Simulation summary

the reaction Mo((CH3)3CN)Cl* → MoCl* + (CH3)3CN* on Mo(110); rev-vdW-DF2 (remark: this method missed its lab check; the saddle is mainly another motion than the bond's breaking); activation barrier from the adsorbed reactant 0.60 eV
reaction RuCp2* → Ru(cyclo[CCHCHCHCH])(Cp)* + H* on Ru(0001) precovered with 3.8 NH per nm², A = 1.59 nm²; r2SCAN+rVV10//rev-vdW-DF2 (remark: the same calculation in rev-vdW-DF2 missed its lab check on clean surfaces' barriers); activation barrier from the adsorbed reactant 0.32 eV